Calculated properties

Y5ScGa2O2 (No. 38)
functional: DFT (PBEsol)
energy of formation: -1.53 eV/atom

Ti2Si2MoC5 (No. 160), neutral titanium antisite on the silicon site (TiSi) (site 2 of 2), relative to the pure elements, supercell of 40 atoms
functional: r2SCAN+SOC
remark: doubtful: it includes the strain energy of another functional's geometry
defect formation energy: -0.14 eV

Nb2NiSi2 (No. 71)
functional: TM
density of states within about 0.4 eV of the Fermi level: 0.345 states/eV per atom

CoCu5Sn6 (No. 148)
functional: BEEF-vdW
density of states within about 0.4 eV of the Fermi level: 0.456 states/eV per atom

CrTa2NbC4 (No. 160)
functional: HSE12
density of states within about 0.4 eV of the Fermi level: 0.207 states/eV per atom
spin polarisation near the Fermi level: -11.94 %
largest spin moment on one atom: 2.542 μB

In4GeS3 (No. 139), (100) surface plane, film thickness 11.2 Å
functional: PET-MAD-S 1.6 (machine-learned potential)
surface energy: 0.30 J/m2

CaAlGaB2O7 (No. 161)
functional: MACE-MPA-0 (machine-learned potential)
energy of formation: -2.78 eV/atom

CuInTe2 (Pmn21)
functional: DFT (r2SCAN)
lattice constant a: 4.424 Å
lattice constant b: 8.872 Å
lattice constant c: 6.210 Å